Computed values

We ran r²SCAN+rVV10 on a neutral Al vacancy (site 2 of 3) in TiRh4Al3 [P4/mmm] (32-atom cell) and found that its density of states N(E) averaged over approximately E_F ± 0.4 eV is 0.346 states/eV per atom.